Crystal; Space group; Case; Functional; Remark; Result
decomposition of surface-bound RuO3 to surface-bound RuO2 and O on Ru(0001) with 5.9 coadsorbed I atoms per nm²; -; slab cell with a surface area of 1.02 nm²; harmonic transition-state theory on RPBE//rev-vdW-DF2; the saddle has no imaginary mode on a rigid slab; "base-10 logarithm of the forward reaction rate constant in s⁻¹ at 200 °C 10.5; base-10 logarithm of the forward reaction rate constant in s⁻¹ at 300 °C 10.8; base-10 logarithm of the forward reaction rate constant in s⁻¹ at 400 °C 11.1; log10 of the reverse reaction rate per site in s⁻¹ at unit coverages and 300 °C 3.4"
the gas-phase dissociation WCl(NH2) → W(NH2) + Cl; -; -; PBE0-D3(BJ)//ωB97X-D3(BJ); "not checked against measurements; a ground state's spin is unsure"; BDE at 0 K 4.84 eV
AlN(10-10) with adsorbed NH2 (one per top Al) and H (one per top N); -; reaction N-H* + AlBr3 → N-AlBr2* + HBr (first ligand exchange), in-plane supercell area 0.93 nm²; ωB97M-V//r2SCAN+rVV10; not checked against measurements; "adsorption energy before reaction (negative if bound) -2.44 eV; energy of the separated products relative to the separated reactants -1.14 eV; energy change from the separated reactants to the separated products, at the energetically preferred site found -1.63 eV; pre-desorption reaction energy, from separated reactants to adsorbed products -2.49 eV; desorption energy of the gas-phase product 1.36 eV"
amorphous HfO2 with no terminating surface groups; -; "reaction [C4H9S]* + MoCl5 → Cl* + [C4H9S]MoCl4 at a full inhibitor layer of butanethiol (bound by BuSH → C4H9S* + H*; 0.8 per nm²), lateral cell area 1.19 nm², under 10 Pa of gas"; transition-state theory on rev-vdW-DF2//r2SCAN+rVV10; "not checked against measurements; one patch of a glass that a learned potential made; with estimated vibrations"; "Arrhenius activation energy Ea with the adsorbed state as initial state, T = 400 °C 1.18 eV; log10 k_fwd (k_fwd in s⁻¹, adsorbed reactant) at 400 °C 4.4; log10 of the rate constant of the reverse reaction in s⁻¹ at 400 °C 7.6; −kB d ln k_des/d(1/T) of the gaseous product at 400 °C 0.86 eV; log10(k_des/s⁻¹) of the gaseous product at 400 °C 12.2; log10 of the probability of reaction per gas-surface collision at 400 °C 0.0"
sinoite (disilicon dinitride oxide); -; oxygen-site vacancy (V_O), overall spin moment 0 μB when the defect charge is 0, 1 μB when it is -1; HSE06; such energies were too low in their lab check; "vertical photoionisation energy for electron release from charge state -1 1.90 eV; Eem for hole capture at q = -1 (vertical, if radiative) 4.70 eV"
HfCp2Me2 adsorbed on α-cristobalite SiO2(101) with 4.9 single silanols per nm²; -; coverage 0.61 per nm², intact; HSE06-D3//r2SCAN+rVV10; the same calculation in r2SCAN+rVV10 missed its lab check; binding energy to the surface (negative if bound) -0.94 eV
bare Cu(111); -; ordered monolayer of the thiol C6HF5S (R-SH → RS* + ½ H2, R = pentafluorophenyl), 3.04 molecules per nm², 1 per cell; rev-vdW-DF2; "not checked against measurements; without the metal adatoms that real thiolates bind"; "average reaction energy per adsorbate (uncoated surface and gas as reference, negative = favourable) -1.39 eV; reaction energy per unit area relative to the uncoated surface and gas-phase molecules (negative = favorable) -4.2 eV/nm²"
IrAl; Pm-3m; free-standing 1.95 nm thick (100) film, 13 atomic layers, both faces Al-terminated, 300 K, current along [010], by projection on atomic spheres; r²SCAN; "the relaxation wasn't fully converged; magnetic here, unlike the bulk, perhaps spuriously"; "fraction of the ballistic conductance carried by layer 1 from the top (Al) 5.3 %; fraction of the ballistic conductance carried by layer 2 from the top (Ir) 16.5 %; fraction of the ballistic conductance carried by layer 3 from the top (Al) 0.7 %; fraction of the ballistic conductance carried by layer 4 from the top (Ir) 13.0 %; fraction of the ballistic conductance carried by layer 5 from the top (Al) 0.6 %; fraction of the ballistic conductance carried by layer 6 from the top (Ir) 13.6 %"